First-principles data

Crystal  System  Functional  Remark  Initial-state part of the C 1s shift (relative to C bonded to 3 H and N in gaseous Hf(NEtMe)4, a mean over 4 such atoms, after adding the adsorbate-free surface's work function) [eV]
clean (100)-oriented TiN surface  C atom (bonded to 3 H and N; one of 4 alike) of intact adsorbed Hf(NEtMe)4, adsorbate coverage of 0.56 per nm²  r2SCAN ΔSCF on r2SCAN+rVV10 geometries  not checked against measurements  0.32